ordered In$_{0.5}$Ga$_{0.5}$AlO$_{3}$ (R3, #146); PBEsol; lattice constant a: 5.021 Å; lattice constant c: 13.34 Å; density: 5.720 g/cm³; mean distance to the nearest neighbour: 1.911 Å; shortest distance from Al to its first shell of neighbours: 1.874 Å; longest distance from Al to its first shell of neighbours: 1.987 Å
Ga$_{3}$B$_{3}$N$_{5}$As (Cm, #8); PBEsol; lattice constant a: 13.07 Å; lattice constant b: 2.974 Å; lattice constant c: 7.093 Å; density: 4.796 g/cm³; mean distance to the nearest neighbour: 1.643 Å; β of the conventional cell: 103.9 °
GaAl$_{2}$PAs$_{2}$ (P3m1, #156), +1.5% uniaxial strain parallel to [0001]; PBE; lattice constant a: 3.989 Å; lattice constant c: 9.954 Å; density: 3.686 g/cm³; mean distance to the nearest neighbour: 2.442 Å; shortest distance from As to its first shell of neighbours: 2.465 Å; longest distance from As to its first shell of neighbours: 2.506 Å
Al$_{7}$N$_{2}$P$_{3}$As$_{2}$ (Cm, #8), pressure: 1.5 GPa; PBEsol; lattice constant a: 12.10 Å; lattice constant b: 3.673 Å; lattice constant c: 10.86 Å; density: 3.170 g/cm³; mean distance to the nearest neighbour: 2.164 Å; shortest distance from Al to its first shell of neighbours: 1.903 Å
ordered ZnTe$_{0.75}$S$_{0.25}$ (Cm, #8), +1% uniaxial strain parallel to [010]; PBEsol; lattice constant a: 15.41 Å; lattice constant b: 4.209 Å; lattice constant c: 7.165 Å; density: 5.453 g/cm³; mean distance to the nearest neighbour: 2.482 Å; shortest distance from S to its first shell of neighbours: 2.365 Å
Ga$_{2}$AlN$_{3}$ (P-3m1, #164), pressure: 8 GPa; PBE; lattice constant a: 2.941 Å; lattice constant c: 7.211 Å; density: 6.407 g/cm³; mean distance to the nearest neighbour: 2.068 Å
Au3Ag5 (Pm); PBEsol; lattice constant a: 6.855 Å; lattice constant b: 2.852 Å; lattice constant c: 6.873 Å; density: 13.99 g/cm³; mean distance to the nearest neighbour: 2.852 Å; β of the conventional cell: 93.07 °
ordered Ba$_{0.5}$Sr$_{0.5}$TiO$_{3}$ (Fm-3m, #225); PBEsol; lattice constant a: 7.885 Å; density: 5.646 g/cm³; mean distance to the nearest neighbour: 2.135 Å
Li6NBr3 (I4/m); PBE; lattice constant a: 6.354 Å; lattice constant c: 8.919 Å; density: 2.724 g/cm³; mean distance to the nearest neighbour: 2.148 Å
La$_{3}$FeAl$_{2}$O$_{9}$ (P4/mmm, #123); PBEsol; lattice constant a: 3.775 Å; lattice constant c: 11.40 Å; density: 6.855 g/cm³; mean distance to the nearest neighbour: 2.043 Å; shortest distance from O to its first shell of neighbours: 1.880 Å; longest distance from O to its first shell of neighbours: 1.929 Å
Na$_{2}$CuFeF$_{6}$ (P2$_{1}$/c, #14); PBE+U; lattice constant a: 5.515 Å; lattice constant b: 5.852 Å; lattice constant c: 9.429 Å; β of the conventional cell: 124.3 °
rock-salt lead monotelluride (Fm-3m, #225), -0.75% uniaxial strain parallel to [111]; PBE; lattice constant a: 6.564 Å; density: 7.864 g/cm³; mean distance to the nearest neighbour: 3.282 Å; shortest distance from Pb to its first shell of neighbours: 3.282 Å; longest distance from Pb to its first shell of neighbours: 3.282 Å; mean transverse strain: 0.254 % [experimental value: unstrained PbTe (Fm-3m): a = 6.46 Å (single crystal, 300 K), density = 8.16 g/cm³ (given as specific gravity)]